| crystal | space group | system | functional | V/N [Å3/atom] |
|---|---|---|---|---|
| Cd2Mg5S4Se3 | R3m, No. 160 | - | DFT (r2SCAN) | 24.9 |
| ordered Ga0.25Al0.75P0.25As0.75 | P3m1, No. 156 | - | DFT (PBEsol) | 22.2 |
| Bi2Si3O9 | P6_3/m, No. 176 | - | r²SCAN+D3(BJ) | 13.5 |
| CdIn2SiO6 | R3, No. 146 | +1.5% [0001] uniaxial strain | DFT (PBEsol) | 11.3 |